{"formula": "melt-quenched amorphous Si-doped Al2O3 (10 cation % Si)", "xc": "r2SCAN+rVV10", "remark": "a learned potential made the glass", "mean Born charge (Al) [e]": 2.78, "mean Born charge (O) [e]": -1.82, "mean Born charge (Si) [e]": 3.17}
{"formula": "melt-quenched amorphous Zr25.9Y10.1Si2.7O39.2N22.1", "xc": "r2SCAN+rVV10", "remark": "a learned potential made the glass", "density [g/cm³]": 5.33}
{"formula": "amorphous Ge34As28Te38", "xc": "r2SCAN+rVV10", "remark": "a learned potential made the glass; this method failed its lab check; its conductivities tend to be low", "Allen-Feldman thermal conductivity at 300 K [W/(m K)]": 0.156, "thermal diffusivity at 300 K [mm²/s]": 0.117}
{"formula": "melt-quenched amorphous arsenic-phosphorus-tellurium-sulfur (5 at.% As, 10 at.% P, 50 at.% Te and 35 at.% S)", "xc": "r2SCAN+rVV10", "remark": "a learned potential made the glass; its conductivities tend to be high", "Cahill-Pohl minimum thermal conductivity at 300 K [W/(m K)]": 0.27, "Cahill-Pohl minimum thermal conductivity at high temperature [W/(m K)]": 0.27, "longitudinal speed of sound [km/s]": 2.30, "transverse speed of sound [km/s]": 1.25}